Computed values

PBEsol predicts that Ga3Al2N4Sb [Cm] has a near-Fermi-level density of states (DOS, window half-width ≈ 0.2 eV) of 0.175 states/eV per atom. HSE06 predicts that cinnabar-type mercury selenide has a computed lowest direct bandgap of 1.507 eV. As measured, HgSe (F-43m) has a band gap of 0.0 eV (zero-gap material).